First-principles data

DFT-LDA gives the Ca-Zn-Ga compound CaZn2Ga2 (Fmmm, #69) a cell volume per atom of 18 Å3/atom.

PET-OMat-S (machine-learned potential) predicts that the W-Ru-Zn compound WRu2Zn (Fm-3m, #225) (under an applied pressure of 2.5 GPa) (remark: without LO-TO splitting) has a highest phonon wavenumber at q = 0 (without LO–TO splitting) of 240 1/cm.

LDA (VWN) gives VCu3 (Pm-3m) (on the lattice of VIr3) a density of states N(E) averaged over approximately E_F ± 0.2 eV of 0.713 states/eV per atom, an average v_F of 3.381 10⁵ m/s, a degree of spin polarisation around E_F of -5.46 % and a largest local spin magnetic moment μ_spin of 2.077 μ_B.

HSE06 hybrid DFT gives lanthanum zinc oxide (La2ZnO2) (I4/mmm, #139) a bulk modulus B_0 of 58 GPa.